DFT results

- orthorhombic LiNaO₆Ta₂ (Pmm2, No. 25): SevenNet-0 (machine-learned potential) wavenumber of the lowest-lying optical phonon at the Brillouin zone centre (negative if imaginary) 69.30 cm⁻¹